First-principles data

a slab model of the orthorhombic Pca21 ZrO₂ (101) surface (free-standing, 8 cation layers) (polar c direction, ε∥ = +3% (biaxial), each 39 Å² cell carrying 1 extra OH⁻ on its positive surface and 1 extra H⁺ on its negative surface) was studied in r2SCAN+rVV10 (remark: not checked against measurements; sensitive to the arrangement of H), where its vacuum-level shift on going from the negatively to the positively polarised face equals 1.55 eV and its shift in bulk-based ionization potential from the bare-slab value (averaged over both surfaces) equals 0.36 eV.

a free-standing (001) film of 6 cation layers cut from polar orthorhombic (Pca21) Hf0.5Zr0.5O2 (polar axis c, Hf and Zr in alternate planes, with 1 × (O replaced by NH) on each face per 26 Å² cell, faces named by its polarization as cut) was studied in HSE06 on r2SCAN+rVV10 geometries (remark: not checked against measurements; the film left that phase as it relaxed, and what it became depends on the search; sensitive to the arrangement of H), where its vacuum-level shift on going from the negatively to the positively polarised face equals 0.33 eV.